Relaxed structures from a DFT study of Pd on Al's site in InAlP2 (P-4m2)

They can include metastable forms and reference structures, such as a clean host or a free molecule. Learned potentials proposed many of the starting structures, and made any amorphous part.

A periodic cell (Al11In12P24Pd, charge -1), relaxed in DD-RSH-CAM:
48
Lattice="-4.0164 -8.0328 -5.6938 4.0164 -8.0328 5.6938 -8.0328 4.0164 5.6938" pbc="T T T"
In -4.028 -7.959 -5.582
Pd -2.015 -6.022 -2.853
Al -6.15 -6.011 -2.825
P -2.016 -8.13 -1.75
P -2.034 -3.921 -1.741
P -6.04 -8.048 -1.57
P -1.992 -12.11 -1.525
P -6.084 -4 -1.533
In -3.953 -8.044 -0.111
In -3.976 -4.021 -0.107
In -4.021 -12.041 0.003
In -8.011 -8.043 0.018
In 0 -12.093 0.096
In -8.025 -3.952 0.127
P -4.035 -10.01 1.539
P -0.031 -9.994 1.53
P -3.998 -6.039 1.48
P -0.013 -6.032 1.467
P 0.025 -2.052 1.51
P -3.938 -2.028 1.502
P -7.991 -6.048 1.572
P -0.104 -14.035 1.733
P -7.94 -2.003 1.746
Al -2.031 -10.033 2.847
Al 1.973 -9.917 2.837
Al -10.026 -6.148 2.825
Al -2.004 -6.038 2.8
Al 1.984 -6.025 2.816
Al -5.892 -2.015 2.85
Al -1.961 -2.018 2.819
Al -6.016 -10.036 2.896
Al -5.974 -6.053 2.857
P -2.052 -8.024 4.145
P -5.985 -4.032 4.139
P -1.993 -4.029 4.109
P -6.027 -12.022 4.233
P -6.006 -8.041 4.214
P 2.019 -7.963 4.174
P -5.997 -0.004 4.151
In -8.098 -4.029 5.569
In -8.109 0 5.571
In -0.023 -8.021 5.684
In -3.982 -4.022 5.696
In -4.004 -8.082 5.816
P -0.095 -6.014 7.249
P -4.03 -5.995 7.274
P -4.003 -2.019 7.266
Al -2.049 -5.995 8.605

A periodic cell (Al11In12P24Pd, charge -2, net moment 1 μB), relaxed in DD-RSH-CAM:
48
Lattice="-4.0164 -8.0328 -5.6938 4.0164 -8.0328 5.6938 -8.0328 4.0164 5.6938" pbc="T T T"
In -4.043 -7.962 -5.618
Al -6.088 -6.02 -2.89
Al -1.989 -10.095 -2.818
P -1.998 -8.098 -1.652
P -2.016 -3.95 -1.655
P -2.002 -12.098 -1.558
P -6.017 -8.027 -1.564
P -6.041 -4.026 -1.567
In -3.941 -8.055 -0.073
In -0.054 -8.068 -0.077
In -3.962 -3.995 -0.081
In -0.068 -3.98 -0.081
In -4.009 -12.043 0
In -8.011 -8.025 0.002
In -0.02 -12.098 0.061
In -7.99 -3.955 0.074
P 0 -10.03 1.548
P -4 -6.027 1.497
P -0.005 -6.021 1.472
P -3.942 -2.012 1.538
P 0.044 -2.015 1.538
P -0.071 -14.041 1.638
P -4.034 -10.031 1.56
P -8.005 -6.032 1.566
P -7.951 -2.008 1.648
Al -2.008 -10.046 2.842
Al -5.986 -6.041 2.849
Al -1.994 -6.027 2.796
Pd -10.035 -2.008 2.829
Al -5.945 -2.005 2.813
Al -1.95 -1.998 2.831
Al -6.022 -10.045 2.893
Al 1.986 -9.981 2.882
P -2.022 -8.019 4.119
P 2.01 -7.977 4.145
P -6.001 -4.019 4.132
P -1.994 -4.021 4.118
P -6.01 -0.004 4.148
P -6.025 -12.037 4.211
P -6.011 -8.036 4.189
In -0.009 -8.03 5.684
In -3.999 -4.027 5.691
In -3.985 -8.09 5.769
P -0.087 -6.018 7.244
P -4.004 -2.011 7.249
P -4.038 -6.014 7.26
Al -6.049 -2.01 8.503
Al -2.052 -6.005 8.585

A periodic cell (Al11In12P24Pd, charge -3), relaxed in DD-RSH-CAM:
48
Lattice="-4.0164 -8.0328 -5.6938 4.0164 -8.0328 5.6938 -8.0328 4.0164 5.6938" pbc="T T T"
Al -6.014 -6.043 -2.943
Al -1.997 -10.029 -2.78
P -2.024 -12.085 -1.592
P -6.003 -8.025 -1.556
P -1.991 -8.034 -1.606
P -6 -4.065 -1.594
P -2.003 -4.037 -1.609
In -3.942 -3.99 -0.061
In -0.051 -16.003 0.04
In -0.045 -12.133 0.029
In -3.924 -8.068 -0.05
In -0.073 -8.101 -0.037
In -8.027 -8.023 -0.017
In -7.97 -3.962 0.022
In -0.082 -3.96 -0.044
P -4.018 -6.031 1.515
P -0.006 -6.026 1.479
P -0.002 -14.066 1.579
P -4.04 -10.057 1.574
P 0.018 -10.086 1.554
P -8.029 -6.025 1.552
P -8.023 -2.033 1.587
P -3.976 -2.014 1.57
P 0.046 -1.986 1.561
Al -1.992 -10.08 2.833
Al -6.014 -6.044 2.844
Al -1.997 -6.034 2.79
Al 1.975 -6.038 2.806
Pd -10.039 -2.019 2.816
Al -6.028 -2.012 2.778
Al -1.96 -1.994 2.837
Al -6.034 -10.076 2.885
Al 1.988 -10.077 2.915
P -2.007 -8.034 4.089
P 1.989 -8.018 4.105
P -6.036 -4.02 4.128
P -2.008 -4.029 4.122
P -6.044 -0.018 4.144
P -6.035 -12.074 4.187
P -6.028 -8.053 4.157
In -3.985 -8.132 5.724
In -0.006 -8.057 5.677
In -4.03 -4.056 5.684
In 0.008 -4.026 5.69
P -4.051 -6.061 7.242
P -0.066 -6.042 7.237
P -4.014 -2.023 7.229
Al -2.055 -6.033 8.556

A periodic cell (Al11In12P24Pd, charge +3), relaxed in DD-RSH-CAM:
48
Lattice="-4.0164 -8.0328 -5.6938 4.0164 -8.0328 5.6938 -8.0328 4.0164 5.6938" pbc="T T T"
Al -6.073 -6.001 -2.772
P -2.051 -8.005 -1.689
P -2.018 -4.017 -1.695
P -6.04 -8.044 -1.585
P -2.017 -12.043 -1.543
P -6.025 -3.968 -1.548
In -8.025 -8.037 0.015
In -4.061 -8.011 -0.007
In -8.048 -4.021 0.021
In -4.036 -4.038 0.002
P -4.008 -10.023 1.526
P -0.036 -10.023 1.533
P -4.008 -6.026 1.536
P -0.013 -6.019 1.548
P -4.029 -2.008 1.511
P -0.049 -2.004 1.523
P 0.02 -14.029 1.644
P -8.01 -6.019 1.555
P -8.061 -1.984 1.662
Al -10.053 -6.083 2.742
Al -6.009 -10.018 2.834
Al -2.034 -10.005 2.844
Al -6.007 -6.026 2.848
Pd -10.042 -1.999 2.829
Al -2.038 -2.025 2.844
Al -2.022 -6.026 2.853
Al -5.962 -2.013 2.918
P -5.996 -12.019 4.138
P -6.011 -8.029 4.143
P -6.027 -4.031 4.142
P -2.018 -4.018 4.121
P -6.012 0.02 4.125
P -2.016 -8.031 4.155
P 2.011 -8.013 4.153
In -7.995 -12.055 5.665
In -8.011 -7.993 5.66
In -4.032 -7.98 5.697
In -0.007 -8.012 5.692
In -8.035 -3.978 5.654
In -3.998 -3.994 5.691
In -0.021 -3.995 5.682
In -8.018 -0.02 5.658
P 0.03 -6 7.22
P -3.969 -6.001 7.256
P -4.008 -2.002 7.257
Al -6.013 -5.939 8.434
Al -1.959 -6 8.549
Al -6.02 -1.997 8.505

A periodic cell (Al11In12P24Pd, charge -1, net moment 2 μB), relaxed in DD-RSH-CAM:
48
Lattice="-4.0164 -8.0328 -5.6938 4.0164 -8.0328 5.6938 -8.0328 4.0164 5.6938" pbc="T T T"
Al -6.131 -6.027 -2.859
P -2.015 -12.044 -1.562
P -6.032 -8.031 -1.55
P -2.01 -7.981 -1.612
P -2.011 -4.07 -1.618
P -6.041 -4.024 -1.559
In -0.036 -16.024 0.036
In -0.03 -12.085 0.034
In -4.016 -12.042 0.004
In -8.021 -8.026 0.025
In -3.982 -8.03 -0.038
In -0.032 -8.037 -0.045
In -3.987 -4.025 -0.048
In -0.038 -4.01 -0.045
In -8.002 -3.967 0.058
P -0.014 -10.038 1.539
P -4.018 -6.026 1.537
P 0 -6.023 1.522
P -3.937 -2.022 1.534
P 0.028 -2.01 1.537
P -0.146 -14.054 1.603
P -4.028 -10.029 1.556
P -8.011 -6.017 1.574
P -7.895 -1.999 1.63
Pd -10.05 -2.011 2.647
Al -2.014 -10.046 2.846
Al -2.004 -6.024 2.825
Al 1.992 -6.024 2.837
Al -5.913 -2.007 2.847
Al -1.96 -2.005 2.846
Al 1.98 -10.061 2.859
Al -6.021 -10.04 2.883
Al -10.03 -6 2.856
Al -6.003 -6.036 2.874
P -2.016 -8.026 4.124
P 1.996 -8.031 4.13
P -2.005 -4.019 4.135
P -6.025 -12.034 4.199
P -6.018 -8.042 4.19
P -6.001 -4.017 4.152
P -6.008 0 4.159
In -3.986 -8.069 5.744
In -0.009 -8.036 5.689
In -4.003 -4.025 5.712
P -0.096 -6.022 7.24
P -4.041 -6.027 7.266
P -4.011 -2.01 7.267
Al -2.053 -6.009 8.586

A periodic cell (Al11In12P24Pd, charge +1, net moment 2 μB), relaxed in DD-RSH-CAM:
48
Lattice="-4.0164 -8.0328 -5.6938 4.0164 -8.0328 5.6938 -8.0328 4.0164 5.6938" pbc="T T T"
In -3.999 -8.014 -5.66
Al -6.098 -6.016 -2.788
Pd -2.012 -6.024 -2.849
P -2.03 -8.073 -1.687
P -2.03 -3.971 -1.681
P -6.038 -8.053 -1.565
P -2.003 -12.072 -1.53
P -6.051 -3.992 -1.534
In 0.017 -12.05 0.026
In -8.022 -8.048 0.017
In -4.015 -8.028 -0.043
In -4.014 -4.034 -0.033
In -8.044 -4.004 0.061
P -4.018 -10.023 1.538
P -0.031 -10.015 1.534
P -4.007 -6.036 1.521
P -0.01 -6.031 1.525
P -3.995 -2.023 1.518
P -0.016 -2.032 1.524
P -8.005 -6.039 1.561
P -0.036 -14.042 1.672
P -8.003 -2.005 1.675
Al -10.039 -6.108 2.784
Al -2.014 -6.035 2.836
Al -2.006 -2.026 2.837
Al -6.014 -10.032 2.865
Al -2.029 -10.026 2.851
Al -5.998 -6.04 2.855
Al -5.946 -2.015 2.89
P -6.007 -4.032 4.143
P -2.004 -4.027 4.123
P -6.011 0.004 4.146
P -6.015 -12.032 4.176
P -6.009 -8.038 4.173
P -2.03 -8.034 4.156
P 2.015 -8 4.167
In -8.052 -4.002 5.629
In -8.056 -0.02 5.634
In -4.022 -8.028 5.749
In -0.012 -8.024 5.695
In -3.992 -4.012 5.696
In -0.012 -4.008 5.695
P -0.019 -6.015 7.241
P -4 -6.003 7.264
P -4.006 -2.016 7.263
Al -6.034 -5.936 8.486
Al -6.028 -2.007 8.519
Al -2.002 -6.01 8.571

A periodic cell (Al11In12P24Pd, net moment 3 μB), relaxed in DD-RSH-CAM:
48
Lattice="-4.0164 -8.0328 -5.6938 4.0164 -8.0328 5.6938 -8.0328 4.0164 5.6938" pbc="T T T"
Al -6.03 -6.024 -2.844
Pd -2.008 -6.026 -2.842
P -2.013 -12.054 -1.555
P -6.024 -8.034 -1.555
P -2.015 -8.049 -1.569
P -6.018 -4.016 -1.557
P -2.015 -3.998 -1.573
In 0.002 -16.054 0.004
In -4.018 -12.044 0.003
In -8.03 -8.032 0.003
In -4.012 -8.034 -0.003
In -0.012 -8.036 -0.009
In -8.025 -4.007 0.008
In -4.01 -4.015 -0.002
In -0.014 -4.01 -0.01
P -4.019 -6.025 1.547
P 0 -6.023 1.542
P -0.005 -14.048 1.565
P -4.02 -10.039 1.56
P -0.006 -10.047 1.55
P -8.03 -6.022 1.551
P -8.026 -2.008 1.568
P -4.014 -2.009 1.555
P -0.005 -2.001 1.55
Al -2.01 -10.04 2.85
Al -10.042 -6.035 2.834
Al -6.023 -6.024 2.85
Al -2.009 -6.025 2.839
Al -6.025 -10.042 2.859
Al -6.018 -2.007 2.857
Al -2.005 -2.008 2.851
P -6.021 -8.031 4.144
P -2.009 -8.03 4.136
P 2.005 -8.025 4.143
P -6.029 -4.017 4.143
P -2.006 -4.019 4.136
P -6.029 0.003 4.145
P -6.021 -12.051 4.15
In -8.033 -8.036 5.691
In -4.014 -8.038 5.703
In -0.003 -8.034 5.697
In -4.013 -4.015 5.693
P -4.014 -6.023 7.245
P -0.007 -6.022 7.244
P -4.013 -2.008 7.249
Al -6.025 -6.011 8.528
Al -2.01 -6.024 8.548
Al -6.027 -2.009 8.53
